Calculated properties

compound & space group & theory & average QTAIM atomic volume of K [Å³] & average QTAIM atomic volume of Pm [Å³] & average QTAIM atomic volume of Ho [Å³] & average QTAIM atomic volume of Te [Å³] \\
\hline
K2PmHoTe4 & #10 & r2SCAN+rVV10 & 22.2 & 20.6 & 17.7 & 50.2 \\